First-principles data

YSeCl (space group Pmmn, No. 59) by SevenNet-0+D3(BJ) (machine-learned potential) (remark: without LO-TO splitting) => ω_max(Γ) 234 cm^-1